* In5Sb3Te3 (space group Pmm2): PET-MAD-S 1.6 (machine-learned potential) ΔEf -0.33 eV per atom
* ZrNb3C4 (space group I4/mmm): GAM ΔEf -0.06 eV per atom